Within WC, neutral interstitial In in Bi1 In1 [Cmce] (cell size N_atoms = 32) is found to have a DOS within ~0.4 eV of EF of 0.510 states/eV per atom.

Within LDA, S substituting for O (next to 1 Ge, 1 Hf and 1 Sn) in HfSnGe2O8 [C2/m] (1 in 24) is found to have a computed width of the largest electronic gap close to EF of 1.412 eV and a computed energy gap between occupied and unoccupied states of 1.412 eV.

Within HSE06, ordered Ga2SiTe0.5Se0.5 [I-4] is found to have a bulk modulus B0 of 59 GPa.

Al2 Ba3 Ge1 Si1(100) surface [Imm2] (slab thickness = 10.7 Å) was studied in HISS, where its DOS within ~0.2 eV of EF equals 0.688 states/eV per atom.

Cu4 Hf3 Si2(10-10) surface [P-62m] (slab thickness = 16.2 Å) was studied in r2SCAN, where its γ_surf equals 2.4 J m⁻².

Within HSE06, Fe substituting for Si in SrTiSi2O7 [Cmcm] (1 in 8) is found to have a computed width of the largest electronic gap close to EF of 2.289 eV, a computed energy gap between occupied and unoccupied states of 2.289 eV, a net spin magnetisation per cell of 4 μB and a largest single-site spin moment (m_max) of 3.195 μB.

Within r²SCAN+D3(BJ), La1 Pd4 Sn6(001) surface [I-42m] (slab thickness = 5.0 Å) is found to have a γ_surf of 1.0 J m⁻².

The (10-10) surface of Ti6In2O [P-3m1] (15.2 Å film) was studied in PBEsol, where its DOS within ~0.2 eV of EF equals 1.217 states/eV per atom.

Within PET-MAD-S 1.6 (machine-learned potential), As substituting for Ge (site 4 of 9) in SnGe9Si2 [Cm] (1 in 27) is found to have a substitution energy E_sub of 0.4 eV.

Within HSE06, V substituting for Ta (8-fold site) in Ta2NbW4 [Cm] (1 in 8) (remark: doubtful: it includes the strain energy of another functional's geometry) is found to have a substitution energy E_sub of 0.1 eV.

Ru at the Pb position in rocksalt PbSe [Fm-3m] (1 in every 16 substituted) was studied in MACE-MPA-0 (machine-learned potential), where its substitution energy E_sub equals 2.6 eV.

Within r2SCAN, Zn at the Cr position in Cr1 F6 K2 Li1 [Fm-3m] (1 in every 4 substituted) is found to have a lattice parameter along the a axis of 7.946 Å, a mean distance between the dopant and its 6 nearest neighbours of 2.040 Å and a relative change in mean atomic volume of 0.752 %.

Within TM, Ir1 Pt1 Rh2(110) surface [P4/mmm] (slab thickness = 3.8 Å) is found to have an electron work function of 5.5 eV.

Within PET-OMAD-S (machine-learned potential), Ag2 Ge1 S4 Sb1 [Pmn21] is found to have a G_VRH of 13.15 GPa, a modulus of elasticity (Hill average) of 35.82 GPa, a Poisson's ratio (Hill) of 0.362, a polycrystalline P-wave velocity of 3.464 km s⁻¹, a S-wave velocity of the polycrystalline material of 1.613 km s⁻¹ and a Debye temperature from elastic constants of 192.7 K.

Within PBEsol, Cr at the Zn position in Ga2 O4 Zn1 [I41/amd] (1 in every 4 substituted) is found to have a net spin magnetisation per cell of 3.96 μB.

Within r²SCAN+rVV10, La at the Zr position in cubic ZrV2O7 [Pa-3] (1 in every 4 substituted) is found to have a substitution energy E_sub of 3.0 eV.

The (110) surface of La8Ag2Al [C2/m] (9.8 Å film) was studied in r²SCAN+SOC, where its DOS within ~0.2 eV of EF equals 1.235 states/eV per atom.

A neutral Se vacancy in Y8NSe3S3 [R-3m] (30-atom cell) was studied in PBEsol, where its DOS within ~0.4 eV of EF equals 0.429 states/eV per atom.

Se substituting for O in SrSiO3 [Pm-3m] (1 in 24) was studied in SevenNet-0 (machine-learned potential), where its substitution energy E_sub equals 5.5 eV.

Within r²SCAN+D3(BJ)-ATM, Cl substituting for Te (next to 3 Na, 1 Sr and 2 Th) in Na2SrThTe4 [P2/m] (1 in 16) (remark: doubtful: it includes the strain energy of another functional's geometry) is found to have a substitution energy E_sub of -0.5 eV.

Within PBEsol, a neutral Bi vacancy (site 3 of 4) in SrLa2Bi9 [P4/mmm] (24-atom cell) is found to have a DOS within ~0.4 eV of EF of 0.572 states/eV per atom.

Neutral interstitial Cl in Ag1 Cl6 Li2 Mn1 [P1] (cell size N_atoms = 30) was studied in BEEF-vdW, where its net spin magnetisation per cell equals 11 μB and its largest single-site spin moment (m_max) equals 3.724 μB.

C3 Co1 N3 Sr3 [P63/m] was studied in r²SCAN+rVV10, where its harmonic average of the effective mass of holes over crystal directions equals 3.287 m0.

Within MS1, Ge1 Mg2 O8 Si2(001) surface [C2/m] (slab thickness = 15.2 Å) is found to have an electron affinity of 3.7 eV.

Sn at the As position in As4 Ca5 P4 [C2/m] (1 in every 8 substituted) was studied in HSE06, where its computed width of the largest electronic gap close to EF equals 0.350 eV, its computed energy gap between occupied and unoccupied states equals 0.350 eV and its largest single-site spin moment (m_max) equals 0.296 μB.

Within PBEsol+DMFT, a neutral Zn vacancy in Co3Zn [P-6m2] (36-atom cell) is found to have a maximum PM-phase persistent d-shell moment of 0.828 μB and a largest instantaneous d-electron local moment of 1.617 μB.

Within SevenNet-0 (machine-learned potential), a neutral vacant K site in Ba1 K2 O9 Ta3 [P-3m1] (30-atom supercell, referenced to the pure elements) is found to have a defect formation enthalpy ΔHf of 1.2 eV.

Cr3 Nb3 Ta1 [P6mm] was studied in HISS, where its atomic volume equals 15 Å³/atom.

Ca1 Co2 Si2 [I4/mmm] was studied in PBEsol+DMFT, where its maximum PM-phase persistent d-shell moment equals 0.079 μB, its largest instantaneous d-electron local moment equals 1.347 μB and its m*/m_band equals 1.206.

Within r²SCAN+rVV10, Cr1 S4 Se2 V2 [P3m1] (remark: doubtful: the moment doesn't fit the electron count, so bands are partly filled on this k-mesh) is found to have a computed energy gap between occupied and unoccupied states of 0.000 eV.

I at the Se position (site 2 of 3) in S1 Se3 Ta1 W1 [P-3m1] (1 in every 18 substituted) was studied in rVV10, where its DOS within ~0.4 eV of EF equals 0.345 states/eV per atom.

Within GAM, Fe3Te4 [R-3] is found to have a DOS within ~0.4 eV of EF of 0.834 states/eV per atom, an electron spin polarization in an energy window around EF of -21.15 % and a largest single-site spin moment (m_max) of 2.615 μB.